First-principles data

Within PET-OMat-S (machine-learned potential), rhombohedral In4AlAs4Sb (R3m) is found to have an energy of formation of -0.2 eV per atom.

Within LDA, BaMg2P2 (P-3m1) is found to have a volume of 24 Å³ per atom.